Computed values

Within DFT (PBEsol), WMoSi4 in P2 (-1.5% biaxial strain in the (001) plane) is found to have an elastic strain energy of 9.063 meV per atom and an average in-plane stress (tensile positive) of -7.269 GPa. Within TPSS, AuInSeTe in P3m1 (at 2 GPa) is found to have a volume of 30.0 Å³/atom. Lu2YN3 in Immm was studied in DFT (PBE), where its Voigt–Reuss–Hill shear modulus equals 132.7 GPa and its isotropic Young's modulus in the Voigt–Reuss–Hill (VRH) scheme equals 314.0 GPa. GaAl6PAs6 in Imm2 was studied in PBE+D3, where its reciprocal of the direction-averaged inverse hole effective mass equals 0.250 m_0. Within DFT (PBEsol), PbSb2Te4 in I-4m2 is found to have a ρ of 6.794 g/cm³, a mean NN distance of 3.033 Å, a length of lattice vector a of 6.167 Å, a cell parameter along the c axis of 12.35 Å and a ⟨dNN⟩ (Pb site, 6-fold coordination) of 3.115 Å. body-centered tetragonal carbon was studied in DFT-LDA, where its C33 equals 1265 GPa, its C44 equals 467.8 GPa, its νH equals 0.125, its HV (empirical estimate) equals 65.69 GPa, its isotropic aggregate VP equals 17.20 km s⁻¹ and its shear sound speed (polycrystalline) equals 11.27 km s⁻¹. Measurements on C (diamond, Fd-3m) find a Poisson's ratio of 0.07 (298 K), a Vickers hardness of 7000 kgf/mm², a longitudinal speed of sound of 17.5 km/s and a transverse speed of sound of 12300 m/s. W2GeSiO8 in C2/m was studied in HSEsol, where its theoretical bandgap energy equals 0.00 eV. CoPd in P4/mmm was studied in PET-OMat-S (machine-learned potential), where its volume equals 13.3 Å³/atom. ScGa2N3 in P3m1 was studied in DFT-LDA, where its ΔHf equals -1.14 eV per atom. stishovite (silica) in P42/mnm (+4.5% shear strain between [001] and [110]) was studied in DFT (PBE), where its elastic strain energy equals 11.68 meV per atom and its σ_shear equals 10.33 GPa. Within r²SCAN+rVV10, AlB2N3 in P-3m1 (remark: doubtful: the gap is so narrow that the bands may be crossed or inverted) is found to have a theoretical direct band gap of 0.666 eV. Within MACE-MPA-0 (machine-learned potential), Fe5Rh4Ir in P4/m is found to have a C44 of 116.1 GPa, a νH of 0.371, an isotropic aggregate VP of 5.088 km s⁻¹, a shear sound speed (polycrystalline) of 2.304 km s⁻¹ and an elastic-constant Debye temperature TD of 323.1 K.